1. RbAgZrSeS2 (P21/m): r²SCAN + SOC VB spin splitting 0.00 meV, spin-splitting coefficient α_VB 0.00 eV Å, magnitude of the conduction-band spin splitting 0.00 meV, CB spin-splitting coefficient α 0.00 eV Å
2. TlHg6Se4Br5 (I4/m): r²SCAN + SOC VB spin splitting 0.00 meV, spin-splitting coefficient α_VB 0.00 eV Å, magnitude of the conduction-band spin splitting 0.00 meV, CB spin-splitting coefficient α 0.00 eV Å
3. Fr3Na2F5 (I4/mmm): r²SCAN + SOC VB spin splitting 0.00 meV, spin-splitting coefficient α_VB 0.00 eV Å, magnitude of the conduction-band spin splitting 0.00 meV, CB spin-splitting coefficient α 0.00 eV Å
4. Cs3NiH5 (P4/mbm): r²SCAN + SOC VB spin splitting 0.00 meV, spin-splitting coefficient α_VB 0.00 eV Å, magnitude of the conduction-band spin splitting 0.00 meV, CB spin-splitting coefficient α 0.00 eV Å
5. C8H24N7Ta (C2/m): r²SCAN + SOC VB spin splitting 0.00 meV, spin-splitting coefficient α_VB 0.00 eV Å, magnitude of the conduction-band spin splitting 0.00 meV, CB spin-splitting coefficient α 0.00 eV Å
6. C15H13Cl2NOS (P-1): r²SCAN + SOC VB spin splitting 0.00 meV, spin-splitting coefficient α_VB 0.00 eV Å, magnitude of the conduction-band spin splitting 0.00 meV, CB spin-splitting coefficient α 0.00 eV Å
7. CsAgGa2Cl8 (P-3): r²SCAN + SOC VB spin splitting 0.00 meV, spin-splitting coefficient α_VB 0.00 eV Å, magnitude of the conduction-band spin splitting 0.00 meV, CB spin-splitting coefficient α 0.00 eV Å
8. C4H12O14P2Zn (P-1): r²SCAN + SOC VB spin splitting 0.00 meV, spin-splitting coefficient α_VB 0.00 eV Å, magnitude of the conduction-band spin splitting 0.00 meV, CB spin-splitting coefficient α 0.00 eV Å
9. C9H3N3 (C2/c): r²SCAN + SOC VB spin splitting 0.00 meV, spin-splitting coefficient α_VB 0.00 eV Å, magnitude of the conduction-band spin splitting 0.00 meV, CB spin-splitting coefficient α 0.00 eV Å
10. C17H15BrOS (P2_1): r²SCAN + SOC VB spin splitting 0.00 meV, magnitude of the conduction-band spin splitting 3 meV
11. C11H9Cl2NO5 (P-1): r²SCAN + SOC VB spin splitting 0.00 meV, spin-splitting coefficient α_VB 0.00 eV Å, magnitude of the conduction-band spin splitting 0.00 meV, CB spin-splitting coefficient α 0.00 eV Å
12. Rb2SnAs2S6 (P-3): r²SCAN + SOC VB spin splitting 0.00 meV, spin-splitting coefficient α_VB 0.00 eV Å, magnitude of the conduction-band spin splitting 0.00 meV, CB spin-splitting coefficient α 0.00 eV Å